First-principles data

formula & case & method & remark & result \\
\hline
amorphous SiO2 with 4.1 OH per nm² & etch step (*O)2SiF2 + HF(g) + iPrOH(g) → (*O)SiF3 + *OH + CH3(CH(CH3)(OH))(g) (HF breaking the Si-O back bond, with iPrOH as the proton's relay; once the site has reacted with 1 HF), at the Si that starts bonded to F at 1.57, F at 1.58, O at 1.60 and O at 1.61 Å, whose 1.61 Å bond breaks, 1.45 nm² cell & rev-vdW-DF2//r²SCAN+rVV10 & r2SCAN+rVV10 missed its lab check on barriers; one patch of a glass that a learned potential made; one site of one small amorphous model; the surface is metastable, as it has a lower form & activation energy E$_{a}$ with respect to the adsorbed reactant state 0.65 eV; overall reaction barrier, taken as the greatest climb from any state to a later one on the energy profile including desorption 1.06 eV \\
bare β-Si3N4(0001) & reaction Ti(NMe2)4 → Ti(NMe2)3* + NMe2* (dissociative adsorption), 1.50 nm² cell & HSE06-D3(BJ)//r²SCAN+rVV10 & r2SCAN+rVV10 missed its lab check on barriers; a lower path may exist & reaction barrier with respect to the adsorbed initial state 0.92 eV; energy of the transition state with respect to the infinitely separated reactants -5.29 eV \\
($\bar{1}$11) surface of monoclinic HfO$_{2}$, hydroxylated with 2.3 terminal and 2.3 bridging OH per nm² & reaction O-H* + NbCl5 → O-NbCl4* + HCl (first ligand exchange), 1.31 nm² surface cell & HSE06-D3(BJ)//r²SCAN+rVV10 & r2SCAN+rVV10 missed its lab check on barriers; other bonds change too; the saddle covers only part of the step & reaction barrier with respect to the adsorbed initial state 0.87 eV; energy of the transition state with respect to the infinitely separated reactants -2.46 eV; reverse barrier from an intermediate 0.32 eV \\
Si(111), with one H on each top Si atom & etch step (*Si)GeCl3 + HF(g) + H2O(g) → *SiH + GeCl3F(g) + H2O(g) (HF breaking the last Ge-Si back bond, with H2O as the proton's relay), 1.15 nm² cell & HSE06-D3(BJ)//r²SCAN+rVV10 with a CCSD(T) cluster correction & r2SCAN+rVV10 missed its lab check on barriers & activation energy E$_{a}$ with respect to the adsorbed reactant state 3.18 eV; E$_{TS}$ (relative to separated reactants) 2.49 eV; ΔE‡_rev (adsorbed products → TS) 2.58 eV \\
otherwise H-covered Ge(110) & reaction Ga(CH3)2* + H* → GaCH3* + CH4(g) (elimination from an adsorbed fragment; the group's CH3 leaves with the other site's H) at two bonded surface atoms (Ge-Ga(CH3)2 and Ge-H), 1.36 nm² cell & RPBE//r²SCAN+rVV10 & not checked against measurements & barrier height 1.74 eV; ΔE‡_rev (adsorbed products) 1.66 eV \\